First-principles data

formula, space group, functional, result
ScAgHfS4, "Imma, #74", r²SCAN, volumetric mass density 4.982 g/cm3; mean NN distance 2.517 Å; a-axis lattice constant 7.531 Å; cell parameter along the b axis 7.589 Å; lattice constant c 10.72 Å; average Hf-site bond length (6 nearest neighbors) 2.554 Å
Ti4GaSnN2, P-6m2, r²SCAN, volumetric mass density 6.235 g/cm3; mean NN distance 2.282 Å; a-axis lattice constant 3.048 Å; lattice constant c 13.50 Å; average Ti-site bond length (3 nearest neighbors) 2.098 Å